DFT results

beta-Ga₂O₃, W_{Ga}, charge +2, spin 1/2, on the Ga site with 6 O at a mean 2.00 Å, about Cs symmetry, nucleus: W with 6 O at 1.91 to 2.07 Å, part of the defect and with the most spin / HSE (remark: transition-metal guests' couplings missed their lab check; much of the isotropic part may be the PAW potential's error; the PAW potential made test molecules' isotropic parts too large; the orbital term is left out, and may be large; the isotropic part lacks core polarization; in a test radical the isotropic part was over 25% off the all-electron value) / principal ¹⁸³W hyperfine value (smallest in size) -91.5 MHz / principal ¹⁸³W hyperfine value (middle in size) -101 MHz / principal ¹⁸³W hyperfine value (largest in size) -202 MHz